DFT results

rev-vdW-DF2 with HSE06 band edges predicts that gallium-site tantalum in zinc-blende GaSb (with the pure elements as reservoirs) (remark: an unsure finite-size correction; not checked against measurements) has a formation energy with the Fermi level at midgap of 3.06 eV and an equilibrium charge state for a mid-gap Fermi level of 0.00 e.
r²SCAN with HSE06 band edges gives silicon-site sodium in 4H-CSi (on the 2a site with 4 C neighbours at a mean 1.88 Å, with the pure elements as reservoirs) (remark: not converged with the cell's size; not checked against measurements) a formation energy with the Fermi level at midgap of 6.90 eV and an equilibrium charge state for a mid-gap Fermi level of 0.00 e.
rev-vdW-DF2 with HSE06 band edges gives interstitial Ru in monoclinic ZrO2 (P21/c) (with the pure elements as reservoirs) (remark: a lower state may be missing; not checked against measurements) a formation energy with the Fermi level at midgap of 3.77 eV and an equilibrium charge state for a mid-gap Fermi level of 2 e.
r²SCAN with HSE06 band edges predicts that oxygen-site nitrogen in anatase (O2Ti) (with the pure elements as reservoirs) (remark: not checked against measurements) has a formation energy with the Fermi level at midgap of 4.49 eV and an equilibrium charge state for a mid-gap Fermi level of 4 e.
r²SCAN with HSE06 band edges predicts that germanium-site carbon in ordered Ge0.25Si0.75 (P-4m2, No. 115) (an ordered alloy, with the pure elements as reservoirs) (remark: not checked against measurements) has a formation energy with the Fermi level at midgap of 1.53 eV and an equilibrium charge state for a mid-gap Fermi level of 0.00 e.
DFT-HSE06 gives interstitial Cl in zinc-blende CdS (F-43m) (with the pure elements as reservoirs) (remark: a lower state may be missing; not checked against measurements) a formation energy with the Fermi level at midgap of 1.20 eV, an equilibrium charge state for a mid-gap Fermi level of 1 e, a charge-state +1 formation energy (E_F at the VB maximum) of 0.14 eV and a charge-state -1 formation energy (E_F at the VB maximum) of 2.82 eV.
r²SCAN with HSE06 band edges predicts that nitrogen-site hydrogen in ordered Sc0.125Al0.875N (Cm, No. 8) (an ordered alloy, on the 4b site with 3 Al + 1 Sc neighbours at a mean 1.91 Å, with the pure elements as reservoirs) (remark: not checked against measurements) has a formation energy with the Fermi level at midgap of 4.12 eV and an equilibrium charge state for a mid-gap Fermi level of 2 e.
r²SCAN with HSE06 band edges gives Si on In's site in ZnInGaO4 (R3m) (with the pure elements as reservoirs) (remark: not checked against measurements) a formation energy with the Fermi level at midgap of -2.47 eV and an equilibrium charge state for a mid-gap Fermi level of 1 e.